First-principles data

With r2SCAN meta-GGA, we obtain for chalcopyrite silver gallium selenide (temperature: 300, doping: 20) a best-to-worst-axis S²σ ratio at 300 K, at the electron concentration that maximises the best-axis S²σ of 1.1, a Nv*K* for holes (p = 10²⁰ cm⁻³, T = 300 K) of 1.7 and a ratio of the maximum p-type power factor along the best axis to the worst-axis power factor at the same carrier concentration and 300 K of 1.4.